Simulation summary

formula & symmetry & theory & result \\
\hline
Al1 Cu3 La3 & Cmcm & DFT-r2SCAN & Cu–Al nearest-neighbor distance 2.60 Å; shortest Cu–Cu distance 2.64 Å; La–Cu nearest-neighbor distance 3.01 Å \\
Bi1 I1 O2 Zn1 & P2₁/m & r2SCAN+rVV10 & Zn–O nearest-neighbor distance 1.96 Å; Bi–O nearest-neighbor distance 2.14 Å; Zn–I nearest-neighbor distance 2.62 Å \\
Ir1 Ru1 Y4 & P2₁/c & DFT-r2SCAN & Y–Ru nearest-neighbor distance 2.76 Å; Y–Ir nearest-neighbor distance 2.79 Å \\
Ag15 Mg2 Sr2 & R-3m & DFT-r2SCAN & shortest Ag–Ag distance 2.79 Å; shortest Mg–Mg distance 2.93 Å; Sr–Ag nearest-neighbor distance 3.41 Å \\
C₁₁H₉CeN₂O₇ & P-1 & r2SCAN+rVV10 & H–O nearest-neighbor distance 0.98 Å; N–H nearest-neighbor distance 1.04 Å; H–C nearest-neighbor distance 1.08 Å; C–O nearest-neighbor distance 1.26 Å; N–C nearest-neighbor distance 1.32 Å; shortest C–C distance 1.39 Å \\
Au14 Cu1 In1 & Amm2 & DFT-r2SCAN & Cu–Au nearest-neighbor distance 2.84 Å; shortest Au–Au distance 2.86 Å; Au–In nearest-neighbor distance 2.86 Å \\
As1 Ir1 La3 & Cmcm & r2SCAN+rVV10 & La–Ir nearest-neighbor distance 2.82 Å; La–As nearest-neighbor distance 3.10 Å \\
P2 Pd2 Y1 & I4/mmm & DFT-r2SCAN & shortest P–P distance 2.19 Å; Pd–P nearest-neighbor distance 2.46 Å; Y–P nearest-neighbor distance 3.09 Å \\